Computed values

## CuIrMg4(101) slab (space group P4/mmm), t_film = 9.1 Å
HSE03 results
electronic density of states near the Fermi level (within about 0.2 eV): 0.286 states/eV per atom

## K2PdS2 (space group Cmc21), neutral palladium interstitial, 30-site supercell, all Δμ = 0 relative to the elemental phases
LAK results
remark: doubtful: it includes the strain energy of another functional's geometry
ΔEf: 1.19 eV

## Al3AsIn3P5 (space group Pmm2), neutral arsenic antisite on the phosphorus site (site 4 of 5), calculated in a cell of 24 atoms
MN15 results
computed largest spacing between adjacent energy levels near the Fermi level: 3.027 eV
computed energy gap between occupied and unoccupied states: 3.027 eV

## O4V2Zn (space group I41/amd), vanadium-site cadmium, 1 out of 8
DFT-r2SCAN results
remark: not the ground state
electronic density of states near the Fermi level (within about 0.4 eV): 0.301 states/eV per atom
spin polarization near the Fermi level: 99.97 %
cell spin magnetic moment: 13 μ_B
largest local spin magnetic moment μ_spin: 1.560 μ_B

## Ge4SeTe3 (space group P2/c)
DFT-r2SCAN results
shortest nearest-neighbor distance: 2.574 Å

## AgAl3Cu4 (space group P3m1), copper-site gold (next to 6 Al and 6 Cu), 25% Au doping
DFT-r2SCAN results
electronic density of states near the Fermi level (within about 0.4 eV): 0.272 states/eV per atom

## Al5CoCu2Rh2 (space group Amm2)
DFT-r2SCAN results
computed Eg: 0.00 eV

## Ga6Ni5(001) slab (space group Immm), t_film = 11.9 Å
SevenNet-0 (machine-learned potential) results
surface formation energy: 0.82 J/m2